DFT results

According to HSE06@PBE, RbO₃Cl (R3m) (using the RbO₃Br cell parameters) has a calculated band gap of 7.05 eV.

Experimentally, Mg0.5Zn0.5O (alloy) has a band gap of 4.5 eV (film). At the GW (G₀W₀@PBE) level, ordered Mg₀.₅Zn₀.₅O (R3m) (under biaxial strain of +2.4% in the (0001) plane) shows a calculated band gap of 3.30 eV.

According to PBEsol, ScGaO₃ (P6₃/mmc) has a calculated band gap of 2.89 eV.

According to PW91, TiTa (R-3m) has a calculated band gap of 0.00 eV.

Experimentally, CaCl2 (Pnnm) has a band gap of 10.5 eV (single crystal, XPS and quantum yield). According to HSE06@PBE, hydrophilite (calcium chloride) has a calculated band gap of 7.20 eV.

According to r2SCAN+rVV10, In₉Ga₃Se₆TeS₅ (P31m) (under biaxial strain of -2% in the (0001) plane) has a calculated band gap of 1.36 eV.

At the HSE06@PBE level, tetragonal SrZrO3 (I4/mcm) (+0.8% uniaxial strain along [001]) shows a calculated band gap of 5.50 eV.

According to HSE06@PBE, ordered Ge₀.₅Si₀.₅O₂ (C2) (under biaxial strain of +4.5% in the (001) plane) has a calculated band gap of 5.96 eV.

In experiments on NaBr (Fm-3m), the band gap is 7.5 eV (rock-salt, approximate). According to PBEsol+SOC, rock-salt NaBr (Fm-3m) has a calculated band gap of 3.90 eV.

At the GW (G₀W₀@PBE) level, LaAsO₄ (lanthanum arsenate) (I4₁/amd) shows a calculated band gap of 6.53 eV.

At the WC level, a sheet of GeSb₂Te₄ (GST124) shows a calculated band gap of 0.34 eV.

According to PBE, LaYSc2O6 (P-3m1) (+1% biaxial strain in the (10-10) plane) has a calculated band gap of 3.20 eV.